First-principles data

In2Ga5PAs6 in R3m, neutral indium vacancy defect (site 2 of 2), 42-atom supercell, elemental reference states by MS-PBEl (remark: doubtful: it includes the strain energy of another functional's geometry) -> formation energy 2.19 eV
MnPtAl in P63/mmc, (11-20) face, 6.4 Å thick film by PBEsol -> net magnetic moment 1.24 μB per atom
ScHfZr2 in P4/mmm, neutral scandium vacancy defect, 32-site supercell by HSE06 -> density of states within about 0.4 eV of the Fermi level 1.053 states/eV per atom
NbCo8 in Immm by PBEsol -> volume 11.0 Å³ per atom
K2CdSbH in P21/m by PET-OMat-S (machine-learned potential) -> volume 29.9 Å³ per atom
AgZn2AlS4 in I-42m, mercury substituting for aluminum, sublattice concentration 1/4 by PBEsol (remark: doubtful) -> net spin moment of the cell 0.324 μB, largest spin moment on one atom 0.041 μB
α-cobalt metal in P63/mmc, substitutional gallium, sublattice concentration 1/36 by SOGGA (remark: doubtful: it includes the strain energy of another functional's geometry) -> substitution energy -0.52 eV
La8SbPTe6 in C2/m by r2SCAN -> volume 33.6 Å³ per atom
Ga2S2Te, bismuth substituting for tellurium in a sheet, sublattice concentration 1/12 by HSE12s -> work function 5.36 eV
MgZnSe2 in Cm, neutral Zn vacancy (site 1 of 3), 24-atom cell, from the pure elements by PBEsol (remark: doubtful: it relaxed to a cell whose proportions differ from the given one's by over 8%) -> formation energy 3.59 eV
SiBiTe3 in P-31m by r2SCAN+D3(BJ) -> formation energy -0.22 eV per atom
AgAlSnTe4 in I-4, neutral tellurium vacancy defect, 35-atom supercell, elemental reference states by HSE06 (remark: doubtful: it includes the strain energy of another functional's geometry) -> formation energy 1.65 eV
ZrPtSi in P63mc, Cu substituting for Pt, 1 in 12 by r2SCAN+rVV10 -> substitution energy 1.77 eV
BaCu4P2 in C2/m, (110) surface, 11.4 Å film by r2SCAN -> mean distance to the nearest neighbour 2.387 Å, distance between the film's outermost nuclei 10.65 Å, shortest distance between two atoms 2.187 Å
Ti2Pd2InSb in Fdd2, tin substituting for indium, sublattice concentration 1/4 by PBEsol -> substitution energy -0.26 eV
YAlO2S in P4mm by LDA (remark: doubtful: it includes the strain energy of another functional's geometry) -> formation energy -3.10 eV per atom
TaNb14Sb in P4/mmm, neutral niobium vacancy defect (site 1 of 5), 32-atom supercell, elemental reference states by PET-OMat-S (machine-learned potential) -> formation energy 2.70 eV
SnO2 in P-3m1, sheet, 2 layers by rev-vdW-DF2 -> mean electron effective mass 0.30 electron masses
Sc5AuAl4 in P4/mmm by BEEF-vdW -> calculated band gap 0.00 eV
In5AlAs3Sb3 in Pm, neutral indium-on-arsenic antisite (site 1 of 3), 24-site supercell by r2SCAN0 -> calculated gap between filled and empty levels 0.000 eV, largest spin moment on one atom 0.000 μB
U2Co2Al in P4/mbm, (100) face, 3.5 Å thick film by GAM (remark: doubtful) -> work function 3.30 eV
AcBr2I in Cmcm by TASK -> hole mass (harmonic mean over directions) 1.026 m_e
Ba5CrN5 in C2/m, Cs substituting for Ba (site 2 of 4), 1 in 20 by PBEsol -> net spin moment of the cell 1 μB, largest spin moment on one atom 0.033 μB
MnCo2Ga8 in Cmmm, (110) surface, 6.4 Å film by PBEsol -> density of states within about 0.2 eV of the Fermi level 0.564 states/eV per atom, spin polarisation near the Fermi level -20.11 %, largest spin moment on one atom 2.071 μB